Simulation summary

crystal; space group; system; method; HSE06 ionization potential of the most stable surface [eV]; EA (HSE06) [eV]
LiCd3InS5 (lithium cadmium indium sulfide); Pm, monoclinic; (001)-oriented surface; HSE06, as a correction to r2SCAN+rVV10; 7.02; 5.06